- CdZnS2 (P63mc), (10-10) surface, 10.4 Å film: hybrid DFT (HSE06) conduction band minimum below the vacuum level 4.0 eV
- TaNb$_{2}$CN$_{2}$ (#71), (010) surface plane, 8.8 Å film: DFT (LDA) vacuum work function 3.7 eV